{"compound": "Ca2SnSe2S", "space_group": "Imm2", "system": "+2.25% biaxial strain in the (001) plane, other dimensions held", "method": "LDA", "strain energy per atom [meV/atom]": 10.38, "half-trace of the in-plane stress tensor (compression negative) [GPa]": 2.886}
{"compound": "CaSnN2", "space_group": "I-42d", "method": "SOGGA", "remark": "doubtful", "static k value": 14.9}